Zn2HfO4 in Pbam, Ta substituting for Hf, 1 in 4
functional: mBEEF
remark: doubtful: it includes the strain energy of another functional's geometry
ΔE_sub: 3.49 eV

InNbO4 in P2/c, Zn substituting for Nb, 1 in 4
functional: r2SCAN
ΔE_sub: 11.08 eV

HfNi2Si2 in I4/mmm, Mn substituting for Ni, 1 in 10
functional: r2SCAN
ΔE_sub: 1.07 eV

Sn2As2Te5 in P-3m1, I substituting for Te (next to 3 As), 1 in 20
functional: PET-MAD-S 1.6 (machine-learned potential)
remark: doubtful: it includes the strain energy of another functional's geometry
ΔE_sub: -0.10 eV

Mn5Si3-type Y5Si3, K(Y) defect (15-fold site), 1 in 20
functional: r2SCAN
ΔE_sub: 2.67 eV

Pd2In3 intermetallic in #164, Sn(Pd) defect, 1 in 12
functional: optB88-vdW
remark: doubtful: it includes the strain energy of another functional's geometry
ΔE_sub: 1.79 eV

Sr2MnCu3As4 (strontium manganese copper arsenide) in #115, P(As) defect (site 2 of 3), 1 in 16
functional: r2SCAN
remark: not the ground state
ΔE_sub: 0.00 eV

Ca2MgAl3 in R-3m, In substituting for Al, 1 in 24
functional: r2SCAN
ΔE_sub: -0.29 eV